First-principles data

We ran PBEsol + non-self-consistent spin-orbit coupling on rescaled r²SCAN geometries on a suspended (101)-oriented film, 1.78 nm in thickness, of MoSi2 in I4/mmm, tetragonal (18 atomic layers thick, terminated on each side by Si 0.99 Å above the next Mo plane before relaxation, current in the [1-1-1] direction at 300 K) (remark: not checked against measurements) and found that its ballistic conductance per width G/W at -0.2 eV relative to the Fermi level is 7.68 G₀/nm, its ballistic conductance per width G/W at -0.1 eV relative to the Fermi level is 7.17 G₀/nm, its ballistic conductance per width G/W at +0.1 eV relative to the Fermi level is 6.60 G₀/nm and its ballistic conductance per width G/W at +0.2 eV relative to the Fermi level is 5.51 G₀/nm.
We ran ωB97X-D3(BJ) on gaseous Mg(thd)⁻ (singlet, anion of: (2,2,6,6-tetramethyl-3,5-heptanedionato)magnesium) and found that its Hirshfeld partial charge on magnesium is -0.41 e and its Hirshfeld charge on the 2,2,6,6-tetramethyl-3,5-heptanedionato ligand is -0.58 e.
We ran transition-state theory on r²SCAN+rVV10 (no better than guessing on published processes) on the initial uptake of tricarbonyl(2,3-dimethylbutadiene)ruthenium after the inhibitor trimethoxy(propyl)silane (100 Pa; a layer with a one-molecule gap in each cell wherever it stays) on bare TiN(100) versus amorphous Si3N4 with 4.3 NH2 and 4.3 NH per nm² (precursor at 10 Pa) (remark: this method missed its lab check on sticking probabilities; first steps on ideal surfaces, not a film's selectivity; one patch of a glass that a learned potential made; the slab has a lower form; this approach missed its lab check on selectivity) and found that its log₁₀ of the uptake-rate ratio of TiN(100) to Si3N4 at 150 °C is 17.0, its log₁₀ of the uptake-rate ratio of TiN(100) to Si3N4 at 250 °C is 14.6 and its log₁₀ of the uptake-rate ratio of TiN(100) to Si3N4 at 350 °C is 12.9.
We ran DFT-HSE06 on ruthenium on the hafnium site in baddeleyite-type HfO2 (total magnetization (μB): 3 for q = +1, 2 for q = 0) (remark: such values missed their lab check) and found that its emission FWHM at 0 K for electron capture in charge state +1 is 0.51 eV.
We ran transition-state theory on RPBE//r²SCAN+rVV10 on the etch step (*Si)(*SiH)2SiH + HCl(g) → (*Si)(*SiH)SiHCl + *SiH2 (HCl breaking the Si-Si chain bond) on Si(110) with a single hydrogen atom chemisorbed on each first-layer silicon atom (1.25 nm² supercell) (remark: r2SCAN+rVV10 missed its lab check on barriers) and found that its decadic logarithm of the barrier-crossing frequency per vacant site in s⁻¹ from the gas at 1 Torr and 25 °C is -29.4, its decadic logarithm of the barrier-crossing frequency per vacant site in s⁻¹ from the gas at 1 Torr and 250 °C is -15.3 and its decadic logarithm of the barrier-crossing frequency per vacant site in s⁻¹ from the gas at 1 Torr and 600 °C is -7.7.
When the short-circuited TiN(111)/wz-Al0.67Sc0.33N(0001)/TiN(111) heterostructure with each electrode terminated by its Ti plane (8 cation planes thick, ordered alloy with zigzag chains of the rarer cation, rock-salt TiN strained to fit the film, abrupt single-domain model, with 2/3 N added for each outermost cation at its top interface, polarized away from the top interface) is calculated with PBEsol with a finer k-mesh on r²SCAN+rVV10 geometries (remark: not checked against measurements; the electrode is strained by up to 5.6%; an electrode reconstructed; includes any change in the interface's reconstruction), the ΔE vs. the stoichiometric interface (ref. N2, 0 K, uncorrected) is -0.88 eV per N added.
We ran r²SCAN+rVV10 on beryllium-doped HfO2 in the polar Pca2_1 phase, Be on 9.38% of cation sites with compensating V_O on 4.69% of O sites (fully relaxed, one Hf29Be3O61 SQS, uniform shift-across (SA) switching path through Pbcm, O passing through the cation planes) (remark: the polar phase is strongly distorted; a more distorted form of the stress-free polar phase is lower; includes an atom's hop to another site) and found that its volume per cation at the transition state is 32.52 Å^3 and its calculated band-gap energy (at the transition state) is 4.01 eV.
We ran HSE06 + Boltzmann transport with a constant mean free path on Ca5Au4 in P21/c, monoclinic (r2SCAN-relaxed structure, c < a < b) (remark: the same calculation in r2SCAN missed its lab check) and found that its Hall carrier density at 295 K from the absolute value of the average Hall coefficient is 6.56 ×10²² cm⁻³ and its Hall mobility per nm of mean free path at 295 K is 0.387 cm²/(V s).
When one Al atom on free-standing pristine graphene, at 2% biaxial tension is calculated with r²SCAN+rVV10 (remark: this method missed its lab check; may not be converged), the binding energy at the global-minimum site with respect to the free atom, positive if bound is 1.24 eV, the energy at the penetration transition state, referenced to the free atom is 7.03 eV, the formation energy at the most stable site, referenced to bulk Al is 2.50 eV and the transition-state energy of through-layer migration, bulk aluminum as reference is 10.76 eV.
When the gas-phase ion-pair formation e⁻ + FeBr(CO)4 → FeBr(CO)3⁻ + CO⁺ + e⁻ is calculated with r²SCAN-D4//ωB97X-D3(BJ) (remark: not checked against measurements; the double hybrid and the other functionals disagree), the thermodynamic threshold energy at 0 K is 12.17 eV.
When an isolated system of one neutral ruthenium atom and one neutral rhenium atom (lowest electronic state identified) is calculated with scalar-relativistic r²SCAN, the highest occupied orbital eigenvalue ε_H at 0.8 Å is -3.91 eV, the highest occupied orbital eigenvalue ε_H at 0.9 Å is -4.04 eV, the highest occupied orbital eigenvalue ε_H at 1 Å is -4.42 eV, the highest occupied orbital eigenvalue ε_H at 1.1 Å is -3.55 eV, the highest occupied orbital eigenvalue ε_H at 1.2 Å is -3.82 eV and the highest occupied orbital eigenvalue ε_H at 1.3 Å is -3.85 eV.
We ran LAK on r²SCAN geometries on an O atom (bonded to 1 Ga and 3 Zn; 3.30 Å from the defect) at an O vacancy (charge 0; the missing O was bonded to 2 Ga and 1 Zn; nearest metals Ga at 1.4 Å, Zn at 1.4 Å, Ga at 2.1 Å, Zn at 3.5 Å and Zn at 3.6 Å) in amorphous InGaZnO4 cooled from the melt at 3 K/ps (remark: such values missed their lab check; a learned potential made the glass) and found that its ¹⁷O NMR quadrupolar coupling parameter C_Q is -2.53 MHz.
We ran optB86b-vdW on r²SCAN geometries on molybdenum at an interstitial site in ZrB2 in P6/mmm, hexagonal (remark: not checked against measurements; may not be converged with the cell's size; it pushes an atom of B off its site) and found that its Mo defect formation energy (reference: elemental bulk Mo) is 11.94 eV.
When brookite TiO2 with 4 Al for Ti and 4 Ta for Ti in 8 formula units (minimum-energy configuration among those examined, at zero applied stress) is calculated with r²SCAN+rVV10 (remark: this method missed its lab check; these methods wrongly put other TiO2 phases below rutile; the brookite cell's phonons weren't tested), the total energy referenced to the rutile polymorph is -7.0 meV per formula unit.
We ran HSE06 on r²SCAN geometries on a Zn atom (bonded to 5 O at 1.93 to 2.37 Å) in amorphous mixed oxide of indium, gallium and zinc in the atomic proportions 5:1:3 (quenched, defect-free, sample ID 2) (remark: such values missed their lab check; a learned potential made the glass) and found that its ⁶⁷Zn NMR quadrupolar coupling parameter C_Q is 16.6 MHz.
We ran r²SCAN+rVV10 on r²SCAN geometries on cleavage fracture on (10-11) planes in Si3N4 in P63/m, hexagonal (β-Si3N4-type structure, cut between atomic planes 0.26 Å apart, with N outermost on both sides) (remark: not checked against measurements; may depend on the slab's thickness) and found that its Griffith work of fracture after relaxation in a 1×1 in-plane cell (both fracture surfaces together) is 6.60 J/m^2.
We ran rev-vdW-DF2 on N atom transfer from adsorbed CHCHN to the Si-terminated NiSi2(111) surface, leaving C2H2* (remark: not checked against measurements) and found that its reaction energy for separately adsorbed reactants and products is 1.12 eV.
We ran DFT-PBEsol on BiPdSe in P213, cubic (structure optimized with r2SCAN) and found that its specific Sharvin conductance, (001) plane is 0.311 ×10¹⁵ S/m², its specific Sharvin conductance, (110) plane is 0.290 ×10¹⁵ S/m² and its specific Sharvin conductance, (111) plane is 0.294 ×10¹⁵ S/m².
When Hf(NO3)4 adsorbed on amorphous SiO2 surface with an OH density of 4.1 nm⁻² (1.45 nm² supercell, gas pressure 10 Pa) is calculated with transition-state theory on optB88-vdW//r²SCAN+rVV10 (remark: not checked against measurements; one patch of a glass that a learned potential made; the slab has a lower form), the log10 of the equilibrium fractional coverage by the intact molecule at 250 °C, ignoring reactions is -1.3.
We ran DFT-r2SCAN on vanadium on the yttrium site in cubic Y2O3 in Ia-3, cubic (24d site, 6-fold O coordination, mean distance 2.28 Å) and found that its Bader charge of the V atom in charge state +2 is 2.32 e, its Bader charge of the V atom in charge state +1 is 2.16 e, its Bader charge of the V atom in charge state 0 is 1.92 e and its Bader charge of the V atom in charge state -1 is 1.51 e.
We ran r²SCAN + T-matrix and Boltzmann transport on tin on the phosphorus site in zinc-blende BP (q = -1, without phonon-carrier scattering) (remark: this method missed its lab check on dopants that give free carriers) and found that its threshold defect concentration (10% decrease in lattice thermal conductivity κ_lat, 300 K) is 9.9e+17 per cm³ and its threshold defect concentration (50% decrease in lattice thermal conductivity κ_lat, 300 K) is 2.9e+19 per cm³.
When the complex formed by magnesium on the aluminum site and hydrogen at an interstitial site in alpha-Al2O3 in R-3c, rhombohedral (charge +1, spin 1/2, about C1 symmetry, nucleus: O with 4 Al at 1.87 to 2.03 Å, 2.46 Å from the atom with the most spin) is calculated with DFT-HSE06 (remark: this charge is never the stable one), the isotropic ¹⁷O hyperfine constant A_iso is -19.6 MHz, the ¹⁷O anisotropic hfi parameter (A∥ − a)/2 is -22.4 MHz, the ¹⁷O quadrupole coupling constant is -0.95 MHz, the EFG asymmetry (V_xx − V_yy)/V_zz is 0.79, the Voronoi atomic spin population ρ is 0.127 electrons and the s-projected spin magnetization within the atom's PAW sphere is 0.003 electrons.
When the gas-phase reaction SiCl(NMe2)3 → SiCl(NMe2)2 + NMe2 is calculated with PBE0-D3(BJ), the Si-N bond length to the leaving ligand in the reactant is 1.703 Å, the total Wiberg-Mayer bond index to the leaving ligand is 0.84, the compliance-based force constant of the bond that breaks is 432 N/m, the total Bader charge of the departing ligand in the reactant complex is -0.77 e and the bond snapping energy (electronic, unrelaxed fragments) is 410 kJ/mol.
When fluorine at an interstitial site in wurtzite GaN in P63mc, hexagonal (N_defect = 1e20 cm^-3, charge state -1, free-carrier scattering omitted) is calculated with r²SCAN + T-matrix and Boltzmann transport (remark: this method missed its lab check on dopants that give free carriers; the defect's scattering is probably a little low), the mean phonon relaxation rate due to defect scattering at 1 THz is 0.060 ns⁻¹, the mean phonon relaxation rate due to defect scattering at 1.5 THz is 0.29 ns⁻¹, the mean phonon relaxation rate due to defect scattering at 2 THz is 0.90 ns⁻¹, the mean phonon relaxation rate due to defect scattering at 3 THz is 4.4 ns⁻¹, the mean phonon relaxation rate due to defect scattering at 4 THz is 15 ns⁻¹ and the mean phonon relaxation rate due to defect scattering at 6 THz is 31 ns⁻¹.
When vapor-phase SiCl3(O2CH) splitting into neutral SiCl3 and O2CH fragments is calculated with ωB97M-V//ωB97X-D3(BJ) (remark: not checked against measurements), the bond strength (BDE, 0 K) is 5.12 eV.
We ran ωB97X-D3(BJ) on gaseous Hf(OSiH2OSiH2OSiH2I)I3 and found that its dipole moment is 4.52 D.
When an O atom (of a hydroxyl; neighbours Zn at 2.02 Å (which has 5 O), Zn at 2.19 Å (4 O), In at 2.21 Å (5 O); H at 0.978 Å; 0.98 Å from the defect) at interstitial H (charge +1; as a hydroxyl; nearest metals Zn at 2.3 Å, Ga at 2.5 Å, In at 2.7 Å, Zn at 2.8 Å and Ga at 3.0 Å) in amorphous mixed oxide of indium, gallium and zinc in the atomic proportions 1:2:1 is calculated with r²SCAN with a full core hole (remark: such values missed their lab check; a learned potential made the glass; includes a lasting rearrangement of the glass), the O K-edge NEXAFS onset shift referenced to the same atom without the defect is 1.98 eV and the O K-edge NEXAFS centroid shift referenced to the same atom without the defect is 0.82 eV.
We ran DFT-r2SCAN on an O atom (bonded to 1 Ga and 2 Zn; 2.43 Å from the defect) at an O vacancy holding one H (charge -1; as H on metal; the missing O was bonded to 1 In, 1 Ga and 2 Zn; nearest metals Zn at 1.9 Å, Ga at 1.9 Å, In at 2.2 Å, Zn at 2.3 Å and Zn at 3.4 Å) in amorphous mixed oxide of indium, gallium and zinc in the atomic proportions 5:1:6 (remark: such values missed their lab check; a learned potential made the glass; it may ionize in a larger cell; metals trap two of the electrons, and in HSE06 such forms are almost never as stable as charge +1) and found that its ¹⁷O NMR quadrupolar coupling parameter C_Q is 3.87 MHz and its electric-field-gradient (EFG) asymmetry η is 0.46.
We ran DFT-r2SCAN on the 12 O atoms (those within 4 Å of the defect) at interstitial H (charge -1; as H on metal; nearest metals Ga at 1.6 Å, Ga at 2.3 Å, Ga at 2.6 Å, Ga at 2.7 Å and Ga at 3.1 Å) in Ga2O3 with an amorphous structure (remark: not checked against measurements; a learned potential made the glass; usually not the lowest form at this charge; includes a lasting rearrangement of the glass; without the cell's charged background, about 0.2 eV higher per unit of positive charge) and found that its initial-state ⟨E_B(defect) − E_B(no defect)⟩ for the O 1s level of the same atoms is -0.04 eV.
When decomposition of adsorbed CH3C(CH)O to adsorbed CH3CO and adsorbed CH on the Ir(211) surface is calculated with RPBE//rev-vdW-DF2 (remark: not checked against measurements), the reaction energy for separately adsorbed reactants and products is -0.51 eV.
When an isolated system of one neutral fluorine atom and one neutral rubidium atom (CM-frame energies, classical scattering off the repulsive wall of the lowest electronic state found) is calculated with scalar-relativistic Hartree-Fock (remark: not checked against measurements), the σ_m at 100 eV is 2.80 Å², the σ_m at 300 eV is 1.67 Å², the σ_m at 1000 eV is 0.814 Å² and the σ_m at 3000 eV is 0.363 Å².
We ran rev-vdW-DF2 on the (130) surface of ScSi in Cmcm, orthorhombic (outer planes as cut: Sc/Si/Si/Sc at depths of 0.0/0.4/1.7/2.1 Å, axes: 4.0 × 9.9 × 3.7 Å) (remark: not checked against measurements) and found that its surface energy is 2.33 J/m^2.